Computed values

CHOH on the Ru(10-15) surface at a 2,4-dimethylpentadienyl precoverage of 1.2 nm⁻², 1.69 nm² cell, dmpd: 2,4-dimethylpentadienyl by rev-vdW-DF2 (remark: this method missed its lab check on clean surfaces; the clean surface's cell may differ in width) -> change in adsorption energy from the clean surface (positive if weaker) -0.06 eV